First-principles data

L10 CuAu
functional: r2SCAN+rVV10
current spin polarisation (positive for majority spin): 0.00 %
root mean square Fermi velocity: 12.27 10⁵ m/s
ω$_{p}$,min over all directions: 8.62 eV
ρ$_{0λ}$: 7.9 10⁻¹⁶ Ω m²
ρλ along the best axis: 7.6 10⁻¹⁶ Ω m²
resistivity times electron mean free path along the axis where the product is largest: 8.6 10⁻¹⁶ Ω m²

Li-Mg-Bi compound Li$_{2}$MgBi (#225)
functional: r2SCAN+rVV10
current spin polarisation (positive for majority spin): 0.00 %
root mean square Fermi velocity: 9.68 10⁵ m/s
ω$_{p}$,min over all directions: 6.02 eV
ρ$_{0λ}$: 13.7 10⁻¹⁶ Ω m²
ρλ along the best axis: 13.7 10⁻¹⁶ Ω m²
resistivity times electron mean free path along the axis where the product is largest: 13.7 10⁻¹⁶ Ω m²

barium tantalum oxide (BaTaO$_{3}$) (#221)
functional: r2SCAN+rVV10
current spin polarisation (positive for majority spin): 0.00 %
root mean square Fermi velocity: 7.45 10⁵ m/s
ω$_{p}$,min over all directions: 4.94 eV
ρ$_{0λ}$: 15.0 10⁻¹⁶ Ω m²
ρλ along the best axis: 15.0 10⁻¹⁶ Ω m²
resistivity times electron mean free path along the axis where the product is largest: 15.0 10⁻¹⁶ Ω m²

bismuth palladium telluride (BiPd$_{3}$Te$_{2}$) (#194)
functional: r2SCAN+rVV10
current spin polarisation (positive for majority spin): 0.00 %
root mean square Fermi velocity: 7.30 10⁵ m/s
ω$_{p}$,min over all directions: 5.02 eV
ρ$_{0λ}$: 14.9 10⁻¹⁶ Ω m²
ρλ along the best axis: 14.8 10⁻¹⁶ Ω m²
resistivity times electron mean free path along the axis where the product is largest: 14.9 10⁻¹⁶ Ω m²

rubidium palladium phosphide (RbPd$_{2}$P$_{2}$) (#63)
functional: r²SCAN
current spin polarisation (positive for majority spin): 0.00 %
ω$_{p}$,min over all directions: 0.29 eV
largest plasma energy ħω_p along any direction: 4.64 eV
ρ$_{0λ}$: 28.5 10⁻¹⁶ Ω m²
ρλ along the best axis: 15.3 10⁻¹⁶ Ω m²
root mean square Fermi velocity: 6.12 10⁵ m/s

GeBrCl$_{2}$ (#15)
functional: r2SCAN+rVV10
current spin polarisation (positive for majority spin): 0.00 %
root mean square Fermi velocity: 2.88 10⁵ m/s
ω$_{p}$,min over all directions: 1.70 eV
ρ$_{0λ}$: 34.2 10⁻¹⁶ Ω m²
ρλ along the best axis: 24.6 10⁻¹⁶ Ω m²
resistivity times electron mean free path along the axis where the product is largest: 57.3 10⁻¹⁶ Ω m²

Nb3WTe6Se2 (Imm2)
functional: r²SCAN
current spin polarisation (positive for majority spin): 0.00 %
ω$_{p}$,min over all directions: 0.57 eV
largest plasma energy ħω_p along any direction: 3.04 eV
ρ$_{0λ}$: 28.1 10⁻¹⁶ Ω m²
ρλ along the best axis: 15.0 10⁻¹⁶ Ω m²
resistivity times electron mean free path along the axis where the product is largest: 340.0 10⁻¹⁶ Ω m²

vanadium gallium carbide (V$_{3}$GaC$_{2}$) (#194)
functional: r²SCAN
current spin polarisation (positive for majority spin): 0.00 %
ω$_{p}$,min over all directions: 1.97 eV
largest plasma energy ħω_p along any direction: 4.13 eV
ρ$_{0λ}$: 13.5 10⁻¹⁶ Ω m²
ρλ along the best axis: 10.4 10⁻¹⁶ Ω m²
resistivity times electron mean free path along the axis where the product is largest: 33.5 10⁻¹⁶ Ω m²